formula & space group & case & functional & remark & result \\
\hline
reaction Zr(CH3)(Cp)* → Zr(CH3)* + (Cp)* on Al-terminated D023-ZrAl3(110) & - & - & harmonic transition-state theory on rev-vdW-DF2 & this method missed its lab check on barriers & log10(k$_f$/s⁻¹) at 200 °C -10.6; log10(k$_f$/s⁻¹) at 300 °C -6.2; log10(k$_f$/s⁻¹) at 400 °C -3.1; log10 k$_b$ (s⁻¹ per site, unit coverages) at 300 °C 4.3 \\
gaseous Zn(NMe2)2 & - & name: bis(dimethylamido)zinc & binary-encounter-Bethe (BEB) theory on Hartree-Fock orbitals with an ωB97M-V threshold & this method missed its lab check & maximum total electron ionization cross section σ$_{max}$ 18.9 Å² \\
a bilayer of PtSSe (Se-Pt-S from the bottom) on PtSe2 in AbC AcB stacking & - & sites lettered from the bottom, anions in capitals, strained to a common lattice & LDA & not checked against measurements & van der Waals gap (distance between facing atomic planes) 2.714 Å; electrostatic potential of the top vacuum region relative to the bottom one -540.9 mV; interlayer C-mode frequency (rigid-layer approximation) 20.5 1/cm; rigid-layer compressional mode frequency 30.8 1/cm \\
the reaction CH3NC(CH3)NCH* → CH3CNCH* + CH3N* on Co/Si-terminated CoSi2(110) & - & - & harmonic transition-state theory on optB88-vdW//rev-vdW-DF2 & the same calculation in rev-vdW-DF2 missed its lab check on barriers & log10(k$_f$/s⁻¹) at 200 °C 3.5; log10(k$_f$/s⁻¹) at 300 °C 5.1; log10(k$_f$/s⁻¹) at 400 °C 6.3; log10 k$_b$ (s⁻¹ per site, unit coverages) at 300 °C 2.0 \\
ruthenium silicide (RuSi) & Pm-3m & sheared along [-1-11] on (123), cell otherwise free to relax & r²SCAN & - & normal strain ε$_n$ across the shear plane at γ = 1.4% -0.3 %; normal strain ε$_n$ across the shear plane at γ = 3.5% -0.6 %; normal strain ε$_n$ across the shear plane at γ = 7% -0.7 %; normal strain ε$_n$ across the shear plane at γ = 10.5% -0.5 %; normal strain ε$_n$ across the shear plane at γ = 14% 0.1 % \\
amorphous Ga2O3 & - & O atom (bonded to 3 Ga; 3.63 Å from the defect) at an O vacancy holding one H (charge +1; as H on metal; the missing O was bonded to 3 Ga; nearest metals Ga at 1.9 Å, Ga at 2.1 Å, Ga at 2.1 Å, Ga at 3.0 Å and Ga at 3.2 Å) & r²SCAN & not checked against measurements; a learned potential made the glass; without the cell's charged background, about 0.2 eV higher per unit of positive charge; with the core hole its sign may differ & O 1s binding energy shift in the initial-state approximation, relative to the O mean in the pristine film -0.77 eV; defect-induced initial-state shift in the O 1s binding energy of the same atom -0.04 eV \\
amorphous In-Ga oxide (In:Ga = 3:1) & - & O atom (bonded to 4 In; 3.93 Å from the defect) at interstitial H (charge -1; as H on metal; nearest metals In at 1.7 Å, In at 2.0 Å, In at 3.0 Å, In at 3.3 Å and In at 3.4 Å) & r²SCAN & such values missed their lab check; a learned potential made the glass; usually not the lowest form at this charge & NQCC C_Q for ¹⁷O -3.07 MHz; η (EFG) 0.41 \\
AlN(0001) slab with three F adatoms per four first-layer Al atoms & - & surface Al atom (bonded to 3 N, and to N of the adsorbate; 1.6 Å below the adsorbate-free surface's top heavy atom; one of 2 alike) beside intact adsorbed Hf(NMe2)4, θ = 1.00 nm⁻² & PBEsol ΔSCF on r2SCAN+rVV10 geometries & its lab check passed, but had no case like this; the slab has an unscreened polarization field; partly dissociated, with a bond stretched by over 18%; the slab's own field lowers the top's lines by roughly 0.55 eV against the substrate's; its calibration, in a metal, may not carry over; a bond of the surface opens & Al 2p3/2 binding energy (referenced to the vacuum level of the adsorbate-free surface, calibrated to one measured line) 79.91 eV \\